Computed values

Task: estimate the HISS result for the (100) facet of TiNb₃C₂N₂ (I4/mmm, #139) (film thickness 10.9 Å) (remark: doubtful: it includes the strain energy of another functional's geometry).
Answer: surface energy 1.54 J/m²

Q: What does HSEsol give for Ti₃Ru₃Ni₂Al₂ (Amm2, #38)?
A: The density of states within about 0.2 eV of the Fermi level is 0.376 states/eV per atom.